{"compound": "tetragonal BaTiO₃", "space_group": "P4mm, tetragonal", "system": "tetragonal perovskite structure, in tension along [110], other stresses relaxed", "method": "r²SCAN", "remark": "in r2SCAN the structure is unstable, or nearly so, even before it's strained", "Cauchy stress at 15% tensile strain [GPa]": 31.4, "Cauchy stress at 17.5% tensile strain [GPa]": 35.0, "Cauchy stress at 20% tensile strain [GPa]": 38.1, "Cauchy stress at 22.5% tensile strain [GPa]": 40.9, "Cauchy stress at 25% tensile strain [GPa]": 43.2, "Cauchy stress at 27.5% tensile strain [GPa]": 45.3}
{"compound": "β-Si3N4", "space_group": "P63/m", "system": "Rh on Si's site, charge +1, atom: N with 2 Si at 1.75 to 1.76 Å and 1 Rh at 1.82 Å, 1.8 Å from the defect", "method": "r²SCAN", "ground-state partial charge on nitrogen from Bader analysis [e]": -1.61, "N Bader charge variation ΔQ with respect to the perfect lattice [e]": 0.70}
{"compound": "nonpolar o-phase (Pbcn) ZrO₂ (111) film with 5 layers of metal ions and vacuum on both sides", "system": "O exchanged for NH on both surfaces at 2 per 48 Å² each, indexed to lattice parameters 5.0, 5.6 and 5.2 Å", "method": "r²SCAN on r²SCAN+rVV10 geometries", "remark": "not checked against measurements", "energy of the parent bulk crystal relative to the bulk monoclinic (P21/c) phase [meV per cation]": 125.9}
{"compound": "gaseous [La(vinyl)3]2", "method": "PBE0-D3(BJ)", "molecular dipole moment [D]": 0.37, "HOMO level [eV]": -6.23, "calculated HOMO/LUMO gap, ΔE_H-L [eV]": 4.68, "E_ZPVE [kJ mol⁻¹]": 634.9, "S°(298 K) [J/(mol K)]": 686, "harmonic frequency of the strongest IR band [cm⁻¹]": 434}